PBEsol predicts that the neutral V_O defect (site 3 of 4) in orthorhombic Ca1 O6 Pb1 Ti2 (space group No. 38) (30-atom host supercell, chemical potentials taken from the elemental phases) has an energy of formation of 5.23 eV. HSE06 predicts that hexagonal HfO (hafnium monoxide) (space group No. 189) has a volume of 12.4 Å3/atom. r2SCAN predicts that a (110)-oriented tetragonal Ru1 Sc4 Zn1 surface (space group No. 123) (film thickness 9.1 Å) has a mean nearest-neighbour distance of 2.735 Å, a distance between the top and bottom atomic planes of the slab of 6.848 Å and a smallest interatomic separation of 2.592 Å. MACE-MPA-0 (machine-learned potential) gives Ti substituting for Ca (next to 3 Ca, 1 Mg and 12 Pd) in Ca3MgPd8 (space group R3m) (1 in 12) an energy of substitution of 1.64 eV. SevenNet-l3i5 (machine-learned potential) predicts that monoclinic Ge2 Mg1 O6 Sn1 (space group No. 15) has a volume of 14.9 Å3/atom. SCAN+rVV10 gives a (100)-oriented orthorhombic N2 Ti1 V2 W1 surface (space group No. 44) (film thickness 7.9 Å) a vacuum work function of 3.80 eV. r2SCAN gives a (010)-oriented monoclinic Ba1 Cd2 K2 Te4 surface (space group No. 12) (film thickness 6.9 Å) an electron affinity of 2.85 eV. r2SCAN gives the neutral Yᵢ defect in tetragonal Ag4 Ca1 Y3 (space group No. 123) (32-site supercell) a maximum change in position of a host atom of 1.324 Å. PBEsol gives a (110)-oriented monoclinic Cu5 Mg1 surface (space group No. 12) (film thickness 10.0 Å) a specific surface energy of 1.69 J/m^2. HSE06 gives a (112̄0)-oriented rhombohedral Hf1 In1 Se2 surface (space group No. 160) (film thickness 7.2 Å) a theoretical band gap of 0.00 eV. r2SCAN+SOC predicts that the (110) surface of Mg2PdAu8 (space group C2/m) (11.6 Å film) has a D(E) averaged from about 0.2 eV below to about 0.2 eV above EF of 0.298 states/eV per atom. MS1 predicts that As substituting for Bi (8-fold site) in CuHf2Bi3 (space group P-4m2) (1 in 12) has a D(E) averaged from about 0.4 eV below to about 0.4 eV above EF of 0.567 states/eV per atom.